Computed values

compound	symmetry	system	theory	result
cubic aluminum (Al)	Fm-3m	substitutional Sn on the Al site at the (111) intrinsic stacking fault	r2SCAN (VASP)	tin Bader net charge at the nearest site to the fault plane -1.1 e; minimum Sn–Al separation for the site nearest the fault plane 2.894 Å; off-site shift Δr(Sn) at the site closest to the fault 0.02 Å; Q_Bader(Sn), far from the fault -1.2 e; d_min(Sn–Al) far from the fault 2.894 Å; off-center displacement of Sn far from the fault 0.00 Å
hexagonal cobalt (Co)	P63/mmc	(0001) cleavage through a layer of substitutional Sn on Co sites, 4.78 Sn atoms/nm² (1 per 4 primitive surface cells), charge-neutral supercell, cleaved between atomic layers 1.98 Å apart, Sn on the relaxed cleavage surface	DFT-PBEsol	Bader charge on Sn 0.29 e; minimum Sn-Co distance 2.579 Å; vertical position of Sn with respect to the outermost host atom (positive outward) 0.78 Å; Sn magnetic moment 0.07 Bohr magnetons